1. regular Si-Si bond near the interface of SiO2 on Si(001) under 1.5% biaxial tension, 1.5 Å into the Si from interface 1, at a site bonded to 1 O + 3 Si: HISS (remark: one site in one model; shallow levels aren't counted) Fermi-level-independent charge state within the band gap of Si 0.00 e
2. a Si dangling bond (backed by two Si and one O) with added CH3 near the interface of HfO2/SiO2 on Si(001), 0.6 Å into the Si from interface 1, the upper (001) face of Si against SiO2: hybrid DFT (HSE06) (remark: one site in one model; shallow levels aren't counted; a lower structure may be missing) Fermi-level-independent charge state within the band gap of Si 0.00 e